Computed values

## an adlayer of SiF on Si-terminated HfSi(210) (axes b < c < a), 1.07 nm² cell
rev-vdW-DF2 results
remark: not checked against measurements; at best metastable in rev-vdW-DF2
mean energy of formation per adspecies at a surface density of 0.9 nm⁻², relative to HF(g), SiH4(g) and H2(g): -1.25 eV

## atomic Si on the Si-terminated CoSi2(111) surface, slab cell with a surface area of 1.12 nm²
rev-vdW-DF2 results
remark: not checked against measurements
E_f per adsorbate at 0.9 nm⁻² (average, referenced to SiH4(g) and H2(g)): -0.27 eV
E_f per adsorbate at 16.1 nm⁻² (average, referenced to SiH4(g) and H2(g)): -0.33 eV
E_f per adsorbate at 21.5 nm⁻² (average, referenced to SiH4(g) and H2(g)): 0.15 eV

## CH3O adsorbed on Ir(111), slab cell with a surface area of 1.03 nm²
RPBE//rev-vdW-DF2 results
mean energy of formation per adspecies at a surface density of 1.0 nm⁻², relative to CH4(g), H2O(g) and H2(g): 1.99 eV
mean energy of formation per adspecies at a surface density of 2.9 nm⁻², relative to CH4(g), H2O(g) and H2(g): 1.93 eV
mean energy of formation per adspecies at a surface density of 4.8 nm⁻², relative to CH4(g), H2O(g) and H2(g): 1.97 eV
mean energy of formation per adspecies at a surface density of 5.8 nm⁻², relative to CH4(g), H2O(g) and H2(g): 1.99 eV
mean energy of formation per adspecies at a surface density of 6.8 nm⁻², relative to CH4(g), H2O(g) and H2(g): 2.01 eV
mean energy of formation per adspecies at a surface density of 7.8 nm⁻², relative to CH4(g), H2O(g) and H2(g): 2.11 eV

## an adlayer of atomic Co on Al/Co-terminated CoAl(110), 0.91 nm² cell
RPBE//rev-vdW-DF2 results
remark: not checked against measurements; at best metastable in rev-vdW-DF2; may include the slab's own magnetism
average formation energy per adsorbate at a coverage of 19.7 nm⁻², relative to bulk Co: 0.35 eV

## Al(CH3) adsorbed on Ru(10-15), slab cell with a surface area of 1.35 nm²
rev-vdW-DF2 results
remark: not checked against measurements; a forced packing, past saturation
integral formation energy per adsorbate at 12.6 nm⁻², Al(s)/CH4(g)/H2(g) references: -0.72 eV

## SiCl-covered Si-terminated tetragonal MoSi2(112), slab cell with a surface area of 1.24 nm²
rev-vdW-DF2 results
remark: not checked against measurements; the surface itself rearranges; may be far too high, as forms that rebuild the surface were set aside
mean energy of formation per adspecies at a surface density of 4.8 nm⁻², relative to SiH4(g), HCl(g) and H2(g): -1.25 eV
mean energy of formation per adspecies at a surface density of 6.5 nm⁻², relative to SiH4(g), HCl(g) and H2(g): -1.22 eV

## an adlayer of atomic Cl on Al-terminated Al3Ta(110), 1.4 nm² cell
rev-vdW-DF2 results
remark: not checked against measurements; the surface itself rearranges; may be far too high, as forms that rebuild the surface were set aside
average formation energy per adsorbed species at 12.9 per square nanometre, relative to Cl2 in the gas phase: -1.75 eV

## adlayer of Me-amd on Ni/Si-terminated NiSi(010) (axes b < a < c), 1.73 nm² cell, Me-amd: N,N'-dimethylacetamidinate
RPBE//rev-vdW-DF2 results
remark: not checked against measurements
mean energy of formation per adspecies at a surface density of 0.6 nm⁻², relative to CH4(g), NH3(g) and H2(g): 4.09 eV
mean energy of formation per adspecies at a surface density of 1.2 nm⁻², relative to CH4(g), NH3(g) and H2(g): 4.30 eV
mean energy of formation per adspecies at a surface density of 1.7 nm⁻², relative to CH4(g), NH3(g) and H2(g): 4.48 eV
mean energy of formation per adspecies at a surface density of 2.3 nm⁻², relative to CH4(g), NH3(g) and H2(g): 4.68 eV
mean energy of formation per adspecies at a surface density of 2.9 nm⁻², relative to CH4(g), NH3(g) and H2(g): 4.91 eV
mean energy of formation per adspecies at a surface density of 3.5 nm⁻², relative to CH4(g), NH3(g) and H2(g): 5.29 eV

## an adlayer of SiCl on Mo(111), 1.2 nm² cell
optB88-vdW//rev-vdW-DF2 results
mean energy of formation per adspecies at a surface density of 0.8 nm⁻², relative to SiH4(g), HCl(g) and H2(g): -2.59 eV
mean energy of formation per adspecies at a surface density of 5.8 nm⁻², relative to SiH4(g), HCl(g) and H2(g): -2.96 eV
mean energy of formation per adspecies at a surface density of 6.7 nm⁻², relative to SiH4(g), HCl(g) and H2(g): -2.78 eV
mean energy of formation per adspecies at a surface density of 7.5 nm⁻², relative to SiH4(g), HCl(g) and H2(g): -2.68 eV
mean energy of formation per adspecies at a surface density of 10.0 nm⁻², relative to SiH4(g), HCl(g) and H2(g): -2.29 eV
mean energy of formation per adspecies at a surface density of 10.8 nm⁻², relative to SiH4(g), HCl(g) and H2(g): -2.17 eV

## I/C49-TiSi2(021) (atomic adlayer, Si-terminated substrate, a < c < b), slab cell with a surface area of 1.36 nm²
optB88-vdW//rev-vdW-DF2 results
remark: not checked against measurements
average formation energy per adsorbed species at 6.6 per square nanometre, relative to I2 in the gas phase: -1.42 eV
average formation energy per adsorbed species at 7.4 per square nanometre, relative to I2 in the gas phase: -1.34 eV

## an adlayer of atomic N on Cu(111), 0.9 nm² cell
r2SCAN+rVV10//rev-vdW-DF2 results
remark: the surface itself rearranges; at best metastable in rev-vdW-DF2; may be far too high, as forms that rebuild the surface were set aside
average formation energy per adsorbed species at 8.9 per square nanometre, relative to N2 in the gas phase: 1.03 eV
average formation energy per adsorbed species at 11.1 per square nanometre, relative to N2 in the gas phase: 1.32 eV

## N adatom layer on CoSi(100) terminated by both Co and Si atoms, slab cell with a surface area of 1.17 nm²
optB88-vdW//rev-vdW-DF2 results
remark: not checked against measurements; the surface itself rearranges; lies above a mixture of thinner and denser layers in rev-vdW-DF2
average formation energy per adsorbed species at 6.8 per square nanometre, relative to N2 in the gas phase: 0.15 eV
average formation energy per adsorbed species at 8.5 per square nanometre, relative to N2 in the gas phase: 0.05 eV

## adlayer of TaCp on Si-terminated TaSi2(10-12), slab cell with a surface area of 2.04 nm²
r2SCAN+rVV10//rev-vdW-DF2 results
remark: not checked against measurements
integral formation energy per adsorbate at 0.5 nm⁻², Ta(s)/CH4(g)/H2(g) references: 4.02 eV
integral formation energy per adsorbate at 1.0 nm⁻², Ta(s)/CH4(g)/H2(g) references: 4.03 eV
integral formation energy per adsorbate at 1.5 nm⁻², Ta(s)/CH4(g)/H2(g) references: 4.21 eV

## (CH3)3CN* adlayer on ε-TaN(10-11) (N termination), slab cell with a surface area of 1.96 nm²
optB88-vdW//rev-vdW-DF2 results
remark: not checked against measurements
mean energy of formation per adspecies at a surface density of 3.6 nm⁻², relative to CH4(g), NH3(g) and H2(g): 0.58 eV

## Cl adatom overlayer on W(110), slab cell with a surface area of 1.14 nm²
r2SCAN+rVV10//rev-vdW-DF2 results
remark: at best metastable in rev-vdW-DF2; lies above a mixture of thinner and denser layers in rev-vdW-DF2
average formation energy per adsorbed species at 13.2 per square nanometre, relative to Cl2 in the gas phase: -2.02 eV

## adlayer of atomic H on Al/Cu-terminated θ-CuAl2(101), slab cell with a surface area of 1.41 nm²
RPBE//rev-vdW-DF2 results
remark: not checked against measurements; lies above a mixture of thinner and denser layers in rev-vdW-DF2
average formation energy per adsorbed species at 8.5 per square nanometre, relative to H2 in the gas phase: -0.03 eV